DFT results

With DD-PBE0 on HSE06 geometries, we obtain for a pair made of substitutional Ge and substitutional Zn in diamond cubic silicon (space group #227) (charge -1, spin 1/2, about Cs symmetry, nucleus: Si with 4 Si at 2.35 to 2.36 Å, 5.97 Å from the atom with the most spin) (remark: sensitive to the k-mesh) a Voronoi spin population of the atom of 0.024 electrons.